DFT results

ReLa$_{2}$O$_{5}$ in I4/m by r2SCAN meta-GGA → quadrupole coupling size (Re) 2411 MHz, highest NQR line (Re) 723 MHz
Ru$_{2}$NiY$_{4}$ in R$\bar{3}$m by r2SCAN meta-GGA → quadrupole coupling size (Ru) 9.02 MHz, highest NQR line (Ru) 2.71 MHz
KCsTe$_{5}$ in Cm by r2SCAN+rVV10 → quadrupole coupling size (K) 1.05 MHz, highest NQR line (K) 0.527 MHz
AlAu$_{2}$MgSr in I$\bar{4}$m2 by r2SCAN meta-GGA → quadrupole coupling size (Mg) 2.27 MHz, highest NQR line (Mg) 0.682 MHz, field gradient Vzz (Al) -0.56 ×10²¹ V/m², field gradient's asymmetry (Al) 0.00, quadrupole coupling size (Al) 2.00 MHz, highest NQR line (Al) 0.601 MHz
Ag$_{4}$Sr$_{2}$GeSb$_{3}$ in P$\bar{4}$m2 by r2SCAN+rVV10 → quadrupole coupling size (Ge) 80.0 MHz, highest NQR line (Ge) 13.3 MHz
ScZnGa4 in Immm by r2SCAN meta-GGA → quadrupole coupling size (Zn) 9.99 MHz, highest NQR line (Zn) 2.65 MHz, field gradient Vzz (Ga) 6.45 ×10²¹ V/m², field gradient's asymmetry (Ga) 0.32, quadrupole coupling size (Ga) 26.7 MHz, highest NQR line (Ga) 13.6 MHz
ScCdTlTe$_{3}$ in P2$_{1}$/m by r2SCAN+rVV10 → quadrupole coupling size (Sc) 5.56 MHz, highest NQR line (Sc) 1.19 MHz
Ca2Cu2Al3 in C2/m by r2SCAN meta-GGA → quadrupole coupling size (Cu) 8.12 MHz, highest NQR line (Cu) 4.40 MHz
ZnPtNiLa in R3m by r2SCAN meta-GGA → quadrupole coupling size (Ni) 13.7 MHz, highest NQR line (Ni) 6.87 MHz, field gradient Vzz (Zn) 8.62 ×10²¹ V/m², field gradient's asymmetry (Zn) 0.00, quadrupole coupling size (Zn) 25.4 MHz, highest NQR line (Zn) 7.63 MHz
ZnPd$_{3}$Ba$_{2}$Sb$_{4}$ in P$\bar{4}$m2 by r2SCAN+rVV10 → quadrupole coupling size (Zn) 2.83 MHz, highest NQR line (Zn) 0.849 MHz
Al$_{2}$CoMn in I4/mmm by r2SCAN meta-GGA → quadrupole coupling size (Co) 71.1 MHz, highest NQR line (Co) 15.2 MHz, field gradient Vzz (Al) -0.22 ×10²¹ V/m², field gradient's asymmetry (Al) 0.00, quadrupole coupling size (Al) 0.783 MHz, highest NQR line (Al) 0.235 MHz
Ba2LuWO6 in R-3m by r2SCAN+U → quadrupole coupling size (Lu) 76.8 MHz, highest NQR line (Lu) 16.5 MHz, field gradient Vzz (W) -29.2 ×10²¹ V/m², field gradient's asymmetry (W) 0.00, field gradient Vzz (O) -1.80 ×10²¹ V/m², field gradient's asymmetry (O) 0.79
GaIrSc in Pnma by r2SCAN meta-GGA → quadrupole coupling size (Ga) 25.3 MHz, highest NQR line (Ga) 13.4 MHz
NbCr$_{3}$S$_{8}$ in R$\bar{3}$m by r2SCAN meta-GGA → quadrupole coupling size (Nb) 35.1 MHz, highest NQR line (Nb) 5.86 MHz
C36H28N2NiO2 in P-1 by r2SCAN+rVV10 → quadrupole coupling size (Ni) 60.8 MHz, highest NQR line (Ni) 31.7 MHz, field gradient Vzz (O) 11.9 ×10²¹ V/m², field gradient's asymmetry (O) 0.50, quadrupole coupling size (O) 7.35 MHz, highest NQR line (O) 2.11 MHz
AlW$_{4}$V in C2/m by r2SCAN meta-GGA → quadrupole coupling size (Al) 0.363 MHz, highest NQR line (Al) 0.101 MHz
Pt$_{3}$CoLa$_{2}$Si$_{4}$ in P$\bar{4}$m2 by r2SCAN meta-GGA → quadrupole coupling size (Co) 33.8 MHz, highest NQR line (Co) 7.24 MHz
ScLaTe$_{3}$ in Pnma by r2SCAN+rVV10 → quadrupole coupling size (Sc) 7.51 MHz, highest NQR line (Sc) 1.60 MHz
AlNi$_{2}$Sc$_{8}$ in C2/m by r2SCAN meta-GGA → quadrupole coupling size (Al) 9.21 MHz, highest NQR line (Al) 2.50 MHz
ZnCuSc in P$\bar{6}$2m by r2SCAN meta-GGA → quadrupole coupling size (Zn) 3.06 MHz, highest NQR line (Zn) 0.864 MHz
AgSnO(AsO4) in C2/c by r2SCAN meta-GGA → quadrupole coupling size (As) 12.9 MHz, highest NQR line (As) 7.28 MHz
RuVTa in I4mm by r2SCAN meta-GGA → quadrupole coupling size (V) 0.550 MHz, highest NQR line (V) 0.118 MHz, field gradient Vzz (Ru) -2.87 ×10²¹ V/m², field gradient's asymmetry (Ru) 0.00, quadrupole coupling size (Ru) 32.0 MHz, highest NQR line (Ru) 9.59 MHz
AlRuZr in Cmcm by r2SCAN meta-GGA → quadrupole coupling size (Ru) 35.3 MHz, highest NQR line (Ru) 9.95 MHz, field gradient Vzz (Al) 3.76 ×10²¹ V/m², field gradient's asymmetry (Al) 0.37, quadrupole coupling size (Al) 13.3 MHz, highest NQR line (Al) 3.90 MHz
VBe$_{2}$CsF$_{8}$ in R$\bar{3}$ by r2SCAN+U → quadrupole coupling size (Be) 0.494 MHz, highest NQR line (Be) 0.247 MHz, field gradient Vzz (V) 8.26 ×10²¹ V/m², field gradient's asymmetry (V) 0.00, quadrupole coupling size (V) 10.4 MHz, highest NQR line (V) 2.23 MHz